Calculated properties

OH-terminated α-Al2O3(0001) with 15.3 bridging OH nm⁻², band of the O-H stretch of hydrogen-bonded OH bonded to three Al (one mode per cell) at the reacting site after the step O-SiMe3* + AlMe3 → O-AlMe2* + SiMe4 (earlier: SiMe3(NMe2) binds at O-H and loses NMe2 as HNMe2), computational cell 1.4 nm² in area by rev-vdW-DF2 (remark: the product may have lower forms) -> mean length of the stretching bonds 1.007 Å
otherwise H-passivated Si(001)-(2×1) surface, band of the symmetric Ge-H stretch of GeH2 bonded to Ge and Si (one mode per cell) at the reacting site after the step Ge2H6(g) → Ge2H5* + H* (at the two atoms of one dimer (bare Si and bare Si)), computational cell 2.4 nm² in area by r2SCAN+rVV10 (remark: the product may have lower forms) -> mean length of the stretching bonds 1.537 Å, Cartesian force constant between the bond's two atoms (along the bond) 15.2 eV/Å²
low-cristobalite SiO2(101) (single-silanol coverage: 4.9 nm⁻²), band of the antisymmetric Hf-O stretch of O bonded to C and Hf (one mode per cell) at the reacting site after the step O-Hf(OMe)3* → O-HfH(OMe)2* + H2C=O (earlier: Hf(OMe)4 monomer binds at O-H and loses OMe as MeOH), computational cell 1.6 nm² in area by r2SCAN+rVV10 (remark: the product may have lower forms) -> mean length of the stretching bonds 2.001 Å, Cartesian force constant between the bond's two atoms (along the bond) 14.4 eV/Å²
uncovered InP(110), band of the P-Si stretch of Si bonded to three C and P (one mode per cell) at the reacting site after the step SiMe3(NMe2) → SiMe3* + NMe2*, computational cell 1.5 nm² in area by r2SCAN+rVV10 (remark: the product may have lower forms) -> mean length of the stretching bonds 2.270 Å, Cartesian force constant between the bond's two atoms (along the bond) 8.1 eV/Å²
bare (111)-oriented Rh, band of the Rh-C stretch of C bonded to Ni, O and Rh (mixed with the skeletal bend at Ni bonded to three C and three Rh; one mode per cell) at the reacting site after the step Ni(CO)4 → Ni(CO)3* + CO*, computational cell 1.0 nm² in area by r2SCAN+rVV10 (remark: the product may have lower forms) -> mean length of the stretching bonds 1.933 Å, Cartesian force constant between the bond's two atoms (along the bond) 7.3 eV/Å², share of the named motion in the band 45 %
(0001) surface of β-Si3N4 bearing 6.0 NH2 and 6.0 NH per square nanometer, band of the antisymmetric N-H stretch of weakly hydrogen-bonded NH2 bonded to Si (3 modes per cell) at the reacting site before the step N-H* + Si(nPr)(OMe)3 → N-Si(nPr)(OMe)2* + MeOH, computational cell 1.5 nm² in area by r2SCAN+rVV10 -> mean length of the stretching bonds 1.011 Å, Cartesian force constant between the bond's two atoms (along the bond) 41.8 eV/Å², hydrogen-bond length from H to N 2.24 Å
bare (110)-oriented Mo, band of the Si-H stretch of SiH bonded to four Mo (one mode per cell) at the reacting site after the step SiH2* → SiH* + H* (earlier: SiH4 dissociates at its bond to H, then the fragment gives H to the face), computational cell 1.1 nm² in area by DFT (PBEsol) (remark: the product may have lower forms) -> mean length of the stretching bonds 1.506 Å
bare Ag(111), band of the antisymmetric Ag-N stretch of N bonded to two Ag and two C (mixed with the torsion of CH3 bonded to N; skeletal bend at N bonded to two Ag and two C; one mode per cell) at the reacting site after the step SiMe3(NMe2) → SiMe3* + NMe2*, 1.2 nm² cell by rev-vdW-DF2 (remark: the product may have lower forms) -> mean length of the stretching bonds 2.291 Å